Calculated properties

PBE0-D3(BJ)/SMD//B3LYP-D4 gives the aqueous oxidation of the Si-H bond of Si(OH)3-H by H2SO5 (3 further explicit waters, etchant at 1 mol/L, its parts already together, multistep oxidation) (remark: this method missed its lab check) a Gibbs free energy of activation ΔG‡ at 25 °C for the greatest climb from the reactants or any previously reached minimum of 77.4 kJ mol⁻¹ and a log10 k (Eyring, per bond, k in s⁻¹, 25 °C, 1 M preassociated etchant) of -0.8.